DFT results

With r2SCAN, we obtain for Gd2HgC2 (C2/c) a DOS(E$_{F}$) (with SOC) of 0.20 per eV per atom. With r2SCAN, we obtain for Zr6NiBi2 (P-62m) a DOS(E$_{F}$) (with SOC) of 0.73 per eV per atom. With r2SCAN, we obtain for TiTa$_{3}$B$_{8}$ (P6/mmm) a DOS(E$_{F}$) (with SOC) of 0.26 per eV per atom and a binding energy per atom relative to free atoms (SOC included) of 7.19 eV/atom. With r2SCAN, we obtain for CaAg2Au (P21/c) a DOS(E$_{F}$) (with SOC) of 0.32 per eV per atom.